the gas-phase dissociative electron attachment e⁻ + PdF(hfac) → Pd(hfac)⁻ + F, hfac: hexafluoroacetylacetonato by r2SCAN-D4//ωB97X-D3(BJ) (remark: not checked against measurements) -> 0 K thermochemical threshold energy 1.83 eV
dissociative attachment process e + ReO2Cl3 → Cl⁻ + ReO2Cl2 in the gas phase by CCSD(T)//ωB97X-D3(BJ) (remark: not checked against measurements; some of this molecule's thresholds have a large triples correction) -> 0 K thermochemical threshold energy -1.54 eV
the gas-phase dissociative electron attachment e⁻ + Ge(NH2)(dmamp) → Ge(dmamp)⁻ (rearranged) + NH2, dmamp: 1-dimethylamino-2-methyl-2-propoxo by r2SCAN-D4//ωB97X-D3(BJ) (remark: not checked against measurements) -> 0 K thermochemical threshold energy 3.06 eV
the gas-phase dissociative ionization e⁻ + Hf(NMe2)3(SMe) → Hf(NMe2)2(SMe) + NMe2⁺ (rearranged) + 2 e⁻ by ωB97M-V//ωB97X-D3(BJ) (remark: not checked against measurements) -> 0 K thermochemical threshold energy 9.99 eV
the gas-phase dissociative ionization e⁻ + Sb(SMe)3 → Sb(SMe)2⁺ + SMe + 2 e⁻ by PBE0-D3(BJ)//ωB97X-D3(BJ) (remark: not checked against measurements) -> 0 K thermochemical threshold energy 9.22 eV
gas-phase dissociative ionization e⁻ + Mo(NtBu)(NH2) → Mo(NH2)⁺ + NtBu + 2 e⁻ by CCSD(T)//ωB97X-D3(BJ) (remark: not checked against measurements) -> 0 K thermochemical threshold energy 11.70 eV
gas-phase ion-pair formation e⁻ + LaH(OiPr)2 → La(OiPr)2⁺ + H⁻ + e⁻ by r2SCAN-D4//ωB97X-D3(BJ) (remark: not checked against measurements) -> 0 K thermochemical threshold energy 6.68 eV
the gas-phase dissociative electron attachment e⁻ + PCl2(OSiMe3) → PCl2⁻ + OSiMe3 by CCSD(T)//ωB97X-D3(BJ) (remark: not checked against measurements) -> 0 K thermochemical threshold energy 2.86 eV
gas-phase dissociative electron attachment e⁻ + Pd(MeCp)(allyl) → Pd(allyl) + MeCp⁻ by ωB97M-V//ωB97X-D3(BJ) (remark: not checked against measurements) -> 0 K thermochemical threshold energy 1.38 eV
the gas-phase dissociative electron attachment e⁻ + RhCp(NCMe) → Rh(NCMe)⁻ + Cp, NCMe: acetonitrile by ωB97M-V//ωB97X-D3(BJ) (remark: not checked against measurements; a ground state's spin is unsure; spin-contaminated) -> 0 K thermochemical threshold energy 2.84 eV
gas-phase dissociative ionization e⁻ + ZnMe(SiCl3) → Zn(SiCl3)⁺ + CH3 + 2 e⁻ by CCSD(T)//ωB97X-D3(BJ) (remark: not checked against measurements) -> 0 K thermochemical threshold energy 10.37 eV
gas-phase dissociative ionization e⁻ + TeMe(NiPr2) → TeMe⁺ + NiPr2 + 2 e⁻ by r2SCAN-D4//ωB97X-D3(BJ) (remark: not checked against measurements) -> 0 K thermochemical threshold energy 9.75 eV
the gas-phase dissociative electron attachment e⁻ + Nb(O)H(OiPr)2 → NbO(OiPr)2 + H⁻ by ωB97M-V//ωB97X-D3(BJ) (remark: not checked against measurements) -> 0 K thermochemical threshold energy 2.40 eV
gas-phase ion-pair formation e⁻ + InCl3(NHMe2) → InCl3⁻ + HNMe2⁺ + e⁻ by CCSD(T)//ωB97X-D3(BJ) (remark: not checked against measurements) -> 0 K thermochemical threshold energy 7.45 eV
gas-phase ion-pair formation e⁻ + Ga(NH2)(NHtBu)2 → Ga(NH2)(NHtBu)⁻ + NHtBu⁺ (rearranged) + e⁻ by PBE0-D3(BJ)//ωB97X-D3(BJ) (remark: not checked against measurements) -> 0 K thermochemical threshold energy 6.89 eV
the gas-phase dissociative electron attachment e⁻ + BCpMe2 → BCpMe + CH3⁻ by r2SCAN-D4//ωB97X-D3(BJ) (remark: not checked against measurements) -> 0 K thermochemical threshold energy 3.84 eV
gas-phase dissociative electron attachment e⁻ + PtHMe(cod) → PtH(cod) + CH3⁻, cod: 1,5-cyclooctadiene by B2GP-PLYP-D3(BJ)//ωB97X-D3(BJ) (remark: not checked against measurements) -> 0 K thermochemical threshold energy 3.15 eV
gas-phase dissociative ionization e⁻ + CrCp(NH2) → CrCp + NH2⁺ + 2 e⁻ by B2GP-PLYP-D3(BJ)//ωB97X-D3(BJ) (remark: not checked against measurements) -> 0 K thermochemical threshold energy 14.73 eV
gas-phase reaction e + Cr(CO)5(PF3) → PF3⁺ + Cr(CO)5 + 2e by r2SCAN-D4//ωB97X-D3(BJ) (remark: not checked against measurements) -> 0 K thermochemical threshold energy 12.82 eV
gas-phase dissociative ionization e⁻ + LaH(OEt)2 → La(OEt)2 + H⁺ + 2 e⁻ by B2GP-PLYP-D3(BJ)//ωB97X-D3(BJ) (remark: not checked against measurements) -> 0 K thermochemical threshold energy 16.22 eV
electron-impact ion-pair formation from gas-phase Cr(CO)4(PH3) producing Cr(CO)4⁻ and PH3⁺ by PBE0-D3(BJ)//ωB97X-D3(BJ) (remark: not checked against measurements) -> 0 K thermochemical threshold energy 9.36 eV
gas-phase DEA channel Co(CF3)(CO)4 + e⁻ → Co(CF3)(CO)3⁻ + CO by B2GP-PLYP-D3(BJ)//ωB97X-D3(BJ) (remark: not checked against measurements; the double hybrid and the other functionals disagree; spin-contaminated) -> 0 K thermochemical threshold energy 0.42 eV
the gas-phase dissociative electron attachment e⁻ + Ru(CO)2(tBu-dad) → Ru(CO)(tBu-dad)⁻ + CO, tBu-dad: 1,4-di-tert-butyl-1,4-diazabutadiene by ωB97M-V//ωB97X-D3(BJ) (remark: not checked against measurements; a ground state's spin is unsure) -> 0 K thermochemical threshold energy 0.88 eV
gas-phase dissociative ionization e⁻ + SiMe3(NMe2) → SiMe3 + NMe2⁺ (rearranged) + 2 e⁻ by ωB97M-V//ωB97X-D3(BJ) (remark: not checked against measurements) -> 0 K thermochemical threshold energy 9.89 eV
gas-phase dissociative ionization e⁻ + Nb(iPr)F4 → Nb(iPr)F3 + F⁺ + 2 e⁻ by B2GP-PLYP-D3(BJ)//ωB97X-D3(BJ) (remark: not checked against measurements) -> 0 K thermochemical threshold energy 22.77 eV
gas-phase dissociative ionization e⁻ + Zr(vinyl)4 → Zr(vinyl)3 + C2H3⁺ + 2 e⁻ by CCSD(T)//ωB97X-D3(BJ) (remark: not checked against measurements) -> 0 K thermochemical threshold energy 11.89 eV
gas-phase dissociative electron attachment e⁻ + MnCp(CO)(CNMe) → Mn(CO)(CNMe)⁻ + Cp, CNMe: methyl isocyanide by B2GP-PLYP-D3(BJ)//ωB97X-D3(BJ) (remark: not checked against measurements; a ground state's spin is unsure; spin-contaminated) -> 0 K thermochemical threshold energy 3.29 eV
gas-phase dissociative electron attachment e⁻ + LaH(tBu)2 → LaH(tBu) + tBu⁻ by B2GP-PLYP-D3(BJ)//ωB97X-D3(BJ) (remark: not checked against measurements) -> 0 K thermochemical threshold energy 2.62 eV
gas-phase ion-pair formation e⁻ + Si(GeH3)(NMe2)3 → Si(GeH3)(NMe2)2⁻ + NMe2⁺ (rearranged) + e⁻ by ωB97M-V//ωB97X-D3(BJ) (remark: not checked against measurements) -> 0 K thermochemical threshold energy 8.35 eV
gas-phase dissociative electron attachment e⁻ + AcOtBu → (CH3)3COCO + CH3⁻, parent molecule: tert-butyl acetate by CCSD(T)//ωB97X-D3(BJ) (remark: not checked against measurements) -> 0 K thermochemical threshold energy 3.87 eV
the gas-phase dissociative ionization e⁻ + GaMe2(SMe) → GaMe2 + SMe⁺ (rearranged) + 2 e⁻ by r2SCAN-D4//ωB97X-D3(BJ) (remark: not checked against measurements) -> 0 K thermochemical threshold energy 11.47 eV
gas-phase dissociative ionization e⁻ + Al(NMe2)3 → Al(NMe2)2⁺ + NMe2 + 2 e⁻ by CCSD(T)//ωB97X-D3(BJ) (remark: not checked against measurements) -> 0 K thermochemical threshold energy 10.29 eV